Computed values

When La2NiSb2 in P63/mmc is calculated with DFT (PBEsol), the net magnetic moment is 0.0 μB per atom. When PrRu2B in Pnma is calculated with r2SCAN meta-GGA (remark: 4f moments left out), the net magnetic moment is 0.0 μB per atom.